First-principles data

GeTe (F-43m) was studied in PW91, where its energy relative to the R3m structure equals 253.7 meV/atom.

Ga3Al2InN6 (P31m) was studied in PET-OMat-S (machine-learned potential) (remark: without LO-TO splitting), where its top optical phonon equals 722 cm-1.